Within r²SCAN+rVV10, a surface Ru atom (bonded to 9 Ru, and to Zn of the adsorbate; 1.2 Å below the adsorbate-free surface's top heavy atom) beside reacted ZnEt2 (split into C2H5Zn (on Ru) and C2H5 (on Ru)) on Ru(0001)-(2×2) with 0.25 ML of O in hcp sites (θ = 0.57 nm⁻²) (remark: other products may be lower) is found to have a shortest Ru-Ru bond distance of 2.55 Å, a Ru-Ru bond length (max) of 2.72 Å and a bond length between surface Ru and adsorbate Zn of 2.69 Å.